Computed values

Task: estimate the hybrid DFT (HSE06) result for Pu$_{2}$SOF$_{2}$ in P$\bar{4}$m2 (ordered P$\bar{4}$m2 structure with 100% unlike-atom pairs) (remark: doubtful: it includes the strain energy of another functional's geometry).
Answer: energy relative to the P-4m2 order with 33% unlike pairs -170.2 meV/atom